First-principles data

Al₂SeS [P6̄m2, no. 187] (in the Ga₂SeS lattice) was studied in LDA, where its electron effective mass m* equals 0.45 m_0. ilmenite-type NiMnO₃ [R3̄, no. 148] ((112̄0)-plane biaxial strain: -0.8%) was studied in PBEsol (remark: doubtful), where its electron effective mass m* equals 2.71 m_0. BeBrCl [Ima2, no. 46] was studied in PBE+D3(BJ), where its electron effective mass m* equals 0.44 m_0. Within vdW-DF, B₂AlAs₃ [Imm2, no. 44] (remark: doubtful) is found to have an electron effective mass m* of 0.39 m_0. Li₅SbO₅ [C2/m, no. 12] was studied in vdW-DF-cx, where its electron effective mass m* equals 0.52 m_0. Within WC, cubic strontium stannate is found to have an electron effective mass m* of 0.16 m_0. Within PBE, the magnesium cadmium zinc sulfide MgCdZnS₃ [P3m1, no. 156] is found to have an electron effective mass m* of 0.17 m_0. Within PBE, HfZr2TiO8 [P-4m2] is found to have an electron effective mass m* of 1.29 m_0. Within PBE, the sodium aluminum telluride NaAlTe₂ [I4/mcm, no. 140] is found to have an electron effective mass m* of 0.28 m_0. the sodium lithium niobium oxide NaLiNb₂O₆ [R3, no. 146] ([0001] axis strained uniaxially by -1.5%) was studied in LDA (remark: doubtful), where its electron effective mass m* equals 1.38 m_0. Within r2SCAN, the copper gallium aluminum oxide Cu₂GaAlO₄ [P3̄m1, no. 164] ((0001)-plane biaxial strain: -1%) is found to have an electron effective mass m* of 0.56 m_0. HfSnO4 [Cmmm] was studied in LDA, where its electron effective mass m* equals 0.33 m_0. Within PBEsol, intermetallic KCaBi [P4/nmm, no. 129] is found to have an electron effective mass m* of 0.16 m_0. Within optB88-vdW, Al₂ScBN₄ [Cm, no. 8] is found to have an electron effective mass m* of 1.47 m_0. Th₂N₂Se [I4/mmm, no. 139] (in the Th₂N₂Te lattice) was studied in mBJ (remark: doubtful), where its electron effective mass m* equals 1.10 m_0. NaIF₂ [R3̄m, no. 166] was studied in PBE+D3(BJ), where its electron effective mass m* equals 0.78 m_0. Li₅PS₄Cl₂ [Amm2, no. 38] was studied in r2SCAN, where its electron effective mass m* equals 1.18 m_0. InGa2AlS6 [R3] was studied in PBEsol, where its electron effective mass m* equals 0.11 m_0. Within GLLB-SC, MoWS₂Se₂ [P3m1, no. 156] ([112̄0] axis strained uniaxially by +1%) (remark: doubtful) is found to have an electron effective mass m* of 0.55 m_0. RbInS2 [I-42d] was studied in LDA, where its electron effective mass m* equals 0.30 m_0. Within r2SCAN, neodymium oxybromide (NdOBr) [Cmme, no. 67] (remark: doubtful) is found to have an electron effective mass m* of 6.44 m_0. Within r2SCAN, In₂TeS [Fmmm, no. 69] (remark: doubtful: the gap is so narrow that the bands may be inverted) is found to have an electron effective mass m* of 0.55 m_0. GeSi4C5 [P3m1] was studied in r2SCAN, where its electron effective mass m* equals 0.37 m_0. TiSiC₂ [P3m1, no. 156] ((0001)-plane biaxial strain: -1.5%) was studied in r2SCAN (remark: doubtful), where its electron effective mass m* equals 0.96 m_0. Within PBEsol, yttrium orthoaluminate (YAlO₃) [R3̄c, no. 167] is found to have an electron effective mass m* of 1.00 m_0. Within PBE, cubic SrZrO3 [Pm-3m] is found to have an electron effective mass m* of 0.49 m_0. Within GLLB-SC, Zn₂STe [P4̄m2, no. 115] is found to have an electron effective mass m* of 0.14 m_0. titanium orthosilicate (TiSiO₄) [P2₁, no. 4] (in the GeSiO₄ lattice) was studied in r2SCAN (remark: doubtful), where its electron effective mass m* equals 4.38 m_0. Within GLLB-SC, P4S5 [P21/m] (+1.5% uniaxial strain along [001]) (remark: doubtful) is found to have an electron effective mass m* of 0.91 m_0. Within r2SCAN, Lu₂La₂N₃F₃ [Pm, no. 6] ((001)-plane biaxial strain: +2%) is found to have an electron effective mass m* of 0.78 m_0. the copper indium gallium sulfide Cu₂InGaS₄ [I4̄, no. 82] was studied in PBE+D3(BJ), where its electron effective mass m* equals 0.09 m_0. Within PBE+D3, Zn2GeSiN4 [Pc] is found to have an electron effective mass m* of 0.26 m_0.